First-principles data

According to ωB97X-D3(BJ), the transition state of the gas-phase ligand exchange Ir(acac)3 + AlH3 → IrH(acac)2 + AlH2(acac) (singlet path; acac: acetylacetonate) has a Al-O distance (forming bond) of 2.39 Å and a Al-O Mayer bond order (forming bond) of 0.16.
At the ωB97X-D3(BJ) level, the gas-phase protolysis Al(CH3O)2Cl + CH3OH → Al(CH3O)3 + HCl shows a Al-O distance (new bond in the first product) of 1.68 Å, a Al-O Mayer bond order (new bond in the first product) of 1.18, a Hirshfeld charge on the Al in the first product of 0.71 e, a H-Cl distance (new bond in the second product) of 1.28 Å and a H-Cl Mayer bond order (new bond in the second product) of 0.99.